DFT results

BiZn2Ta3O12 (P-421m), compare: mixture by RPBE against the same mixture relaxed again => ΔE_RPBE vs. competing-phase mixture 81 meV/atom
B4As3P (I-42m), (110)-oriented surface by r2SCAN meta-GGA => specific surface energy 1.70 J m⁻²